monoclinic TiFeSiO5 (Cc) by DFT (r2SCAN) → magnetic moment 0.00 μB per atom
tetragonal thallium tetrafluoroborate (TlBF4) (I41/amd) by hybrid DFT (HSE06) → magnetic moment 0.00 μB per atom
orthorhombic ScTlSb2O8 (Imm2) by r²SCAN+rVV10 → magnetic moment 0.00 μB per atom
hexagonal Bi3TiU3Sb2 (P63/mcm) by DFT (r2SCAN) → magnetic moment 0.32 μB per atom
tetragonal NiScC2 (P4/nmm) by DFT-PBE → magnetic moment 0.00 μB per atom
La2MgBi2I2 (R-3m) by r²SCAN+rVV10 → magnetic moment 0.00 μB per atom
tetragonal ScPaC2 (I41/amd) by DFT (r2SCAN) → magnetic moment 0.00 μB per atom
tetragonal thorium diantimonide (ThSb2) (P4/nmm) by DFT (r2SCAN) → magnetic moment 0.00 μB per atom
tetragonal CaNaAs (P4/nmm) by DFT-PBE → magnetic moment 0.00 μB per atom
orthorhombic Tl2TeS2 (Cmc21) by HSEsol → magnetic moment 0.00 μB per atom
orthorhombic Tl5Y3 (Cmcm) by DFT (r2SCAN) → magnetic moment 0.00 μB per atom
UMnC2 (Pnma) by r²SCAN+rVV10 → magnetic moment 0.00 μB per atom
orthorhombic InBiBa2Se5 (Cmc21) by DFT-PBE → magnetic moment 0.00 μB per atom
NiFe2OF6 (Cc) by r²SCAN+U → magnetic moment 0.00 μB per atom
rhombohedral FeCoCl6 (R3) by r²SCAN+U → magnetic moment 0.00 μB per atom
tetragonal LuBF6 (I-4) by DFT (r2SCAN) → magnetic moment 0.00 μB per atom
BeF2 (I-43m) by DFT (r2SCAN) → magnetic moment 0.00 μB per atom
triclinic FeCsF3 (P-1) by r²SCAN+U → magnetic moment 0.40 μB per atom; vs measured: FeCsF3 (6H, P63/mmc): saturation moment per atom = 0.262 μB
orthorhombic Ag2KSI (Fmm2) by r²SCAN+rVV10 → magnetic moment 0.00 μB per atom
K2NaPrAs2 (P-4m2) by DFT (r2SCAN) (remark: 4f moments left out) → magnetic moment 0.00 μB per atom
SrMn5O6 (C2) by r²SCAN+U → magnetic moment 0.00 μB per atom
orthorhombic OsLa2C2 (Pnma) by DFT (r2SCAN) → magnetic moment 0.00 μB per atom
rhombohedral Ni7Co2Ca3 (R-3m) by DFT (r2SCAN) → magnetic moment 0.51 μB per atom
Bi(BF4)F2 (P4/nmm) by DFT (r2SCAN) → magnetic moment 0.00 μB per atom
triclinic NaH2IO5 (P-1) by r²SCAN+rVV10 → magnetic moment 0.00 μB per atom
tetragonal lutetium oxybromide (LuOBr) (P4/nmm) by hybrid DFT (HSE06) → magnetic moment 0.00 μB per atom
NaNi2AlO4 (Cmmm) by r²SCAN+U → magnetic moment 0.00 μB per atom
rhombohedral RuKO3 (R-3) by r²SCAN+rVV10 → magnetic moment 0.00 μB per atom
rhombohedral Ni6Nb7 (R-3m) by DFT (r2SCAN) → magnetic moment 0.10 μB per atom
AcCuMgSe3 (Cmcm) by hybrid DFT (HSE06) → magnetic moment 0.00 μB per atom
CuSBr (P21/c) by r²SCAN+D4 → magnetic moment 0.00 μB per atom
monoclinic CoFe5P2 (C2) by DFT (r2SCAN) → magnetic moment 1.61 μB per atom